Calculated properties

cubic Al (aluminium) (space group #225), complex of off-centre F_Al with one N interstitial, 108 atoms in the defect-free supercell by r2SCAN -> F-N distance (in the most stable configuration found) 2.69 Å